Within DFT (r2SCAN), amorphous Fe51B20Ni18Nb11 (remark: a learned potential made the glass) is found to have a harmonic specific heat at 500 K of 0.455 J/g·K and a harmonic specific heat at 600 K of 0.463 J/g·K.
Within r2SCAN+rVV10, non-crystalline Ti0.57Ta0.23Pb0.12Si0.08O1.99 (remark: a learned potential made the glass) is found to have an average Born effective charge of O of -2.55 e, an average Born effective charge of Pb of 3.42 e, an average Born effective charge of Si of 4.13 e, an average Born effective charge of Ta of 6.25 e and an average Born effective charge of Ti of 5.14 e.